Ca2Ti2SO5 [Fmm2]; r²SCAN (remark: doubtful: the cell and its end members may not have kept one structure); energy of mixing from CaTiO3 and CaTiS3 in the I4/mcm structure 7.941 meV/atom
BaSrSi [Pnma], (100) surface, 4.2 Å film; r2SCAN+SOC; electron affinity 1.84 eV
RuLaMg [P31m], neutral H interstitial ($\mathrm{H_{i}}$), 27-atom simulation cell; BEEF-vdW; density of states within about 0.4 eV of the Fermi level 0.545 states/eV per atom
CrNb$_5$ [Cmmm], (010) surface, 13.4 Å slab; HSE06; calculated band gap 0.00 eV